AFQMC run on CaCdCl2H2O2 [P3m1] finished: E_coh per atom = 3.776 eV atom⁻¹
AFQMC run on B4BiP2Sb [P-4m2] finished: E_coh per atom = 4.389 eV atom⁻¹
AFQMC run on Rb3KS2 [P-4m2] finished: E_coh per atom = 2.750 eV atom⁻¹
AFQMC run on SnGeSTe [Cm] finished: E_coh per atom = 3.468 eV atom⁻¹
AFQMC run on AsBrSe [P21/m] finished: E_coh per atom = 2.611 eV atom⁻¹
AFQMC run on FMgS [C2/m] finished: E_coh per atom = 4.121 eV atom⁻¹
AFQMC run on AlBiO4 [Cmmm] finished: E_coh per atom = 4.700 eV atom⁻¹
AFQMC run on zinc-blende CdS [F-43m] finished: E_coh per atom = 2.857 eV atom⁻¹ [measured: CdS (P63mc): cohesive energy 132 kcal/mol]
AFQMC run on CaHN [I4mm] finished: E_coh per atom = 3.840 eV atom⁻¹
AFQMC run on Al2InP2Sb [Imm2] finished: E_coh per atom = 3.722 eV atom⁻¹
AFQMC run on FHOZn [R3m], started as R3m finished: E_coh per atom = 3.687 eV atom⁻¹
AFQMC run on Be2CuGaS4 [I-42m] finished: E_coh per atom = 4.210 eV atom⁻¹